DFT results

formula & system & functional & result \\
\hline
HNEt2 adsorbed on hydroxylated monoclinic HfO2(-111), with 2.3 terminal OH and 2.3 bridging OH per nm² & coverage 0.76 per nm², intact & r²SCAN+rVV10 & substrate deformation energy E$_{def}$,sub 0.48 eV; adsorbate strain energy (distortion/interaction analysis) 0.16 eV; adsorbate-surface interaction energy relative to the deformed fragments -2.17 eV; adsorption energy contribution from nonlocal vdW correlation -0.48 eV \\
SiH$_{4}$ at the H-terminated 4H-SiC(0001) surface, one H atom per topmost Si & coverage 1.02 per nm², intact & r²SCAN+rVV10 & substrate deformation energy E$_{def}$,sub 0.00 eV; adsorbate strain energy (distortion/interaction analysis) 0.00 eV; adsorbate-surface interaction energy relative to the deformed fragments -0.13 eV; adsorption energy contribution from nonlocal vdW correlation -0.10 eV; ΔZPVE upon adsorption 0.02 eV; highest harmonic vibrational frequency of the adsorbate 2237 cm-1 \\